{"formula": "K3Pb3BiO6", "sg": "R3", "xc": "r²SCAN", "net spin moment [μB/atom]": 0.0}
{"formula": "trigonal UO₂(SO₄) (uranyl sulphate)", "sg": "P3₁", "xc": "r²SCAN", "electronic part of the relative permittivity (εel)": 2.81, "min. optical phonon freq. [cm-1]": 10, "ω_max(Γ) with LO–TO splitting [cm-1]": 1234, "Reststrahlen band width (Re ε < 0) within 770–1250 cm⁻¹ [cm-1]": 108}
{"formula": "monoclinic SbPO₄ (antimony(III) phosphate)", "sg": "P2₁/m", "xc": "r2SCAN+rVV10", "pressure dependence of the mean index of refraction d⟨n⟩/dP [10⁻³ per GPa]": 19.56, "maximum acousto-optical figure of merit n⁶p²/(ρv³) for longitudinal sound waves [10⁻¹⁵ s³/kg]": 32.8, "max. Brillouin FOM (n⁷p²/ρv) [10⁻⁹ m² s/kg]": 497.2}
{"formula": "hexagonal Hf₃CdB₄", "sg": "P6̄m2", "xc": "r²SCAN", "300 K resistivity of 8-nm-wide square nanowires calculated with the r²SCAN functional [uOhm cm]": 19.2}
{"formula": "hexagonal LiAlGeO₄", "sg": "P6₄22", "xc": "r²SCAN", "electronic part of the relative permittivity (εel)": 2.45}
{"formula": "SbAs", "sg": "P63mc", "xc": "r2SCAN+rVV10", "E_form [eV atom⁻¹]": 0.1}
{"formula": "Li2Ca3C4", "sg": "I4/mmm", "xc": "r²SCAN", "α²F-weighted log-average phonon energy from r2SCAN [meV]": 24.4, "defect-free London length λL with the r2SCAN functional [nm]": 90, "r2SCAN superconducting coherence length in the clean limit [nm]": 111, "relative width of the superconducting gap distribution on the Fermi surface (r2SCAN functional) [%]": 62, "λ⟨ω²⟩ (r2SCAN) [meV²]": 778, "thermodynamic critical magnetic field at 0 K [mT]": 26}
{"formula": "rhombohedral LiAsF₆ (lithium hexafluoroarsenate(V))", "sg": "R3̄", "xc": "r2SCAN+rVV10", "E_form [eV atom⁻¹]": -2.6}
{"formula": "cubic LiYRh₄", "sg": "F4̄3m", "xc": "r²SCAN", "remark": "the magnetic order is undecided", "largest local moment [μB]": 0.13, "Js [T]": 0.06, "absolute DOS spin polarization at EF [%]": 20, "energy advantage of parallel spin alignment over the best alternative arrangement [meV per magnetic atom]": 2}
{"formula": "cubic SrTl₃", "sg": "Pm3̄m", "case": "wavelength: 532, thickness: 10", "xc": "PBEsol, from the optical spectrum", "plasma frequency ωp of the free electrons [eV]": 7.21}
{"formula": "trigonal MgBeIn₂Te₅", "sg": "P3m1", "xc": "r²SCAN", "density [g cm⁻³]": 5.15, "ΔE vs. competing phases [meV atom⁻¹]": 75, "E_coh per atom [eV atom⁻¹]": 2.93}
{"formula": "orthorhombic CsAgI₂", "sg": "Cmc2₁", "xc": "r²SCAN", "density [g cm⁻³]": 4.86, "ΔE vs. competing phases [meV atom⁻¹]": 16, "E_coh per atom [eV atom⁻¹]": 2.57}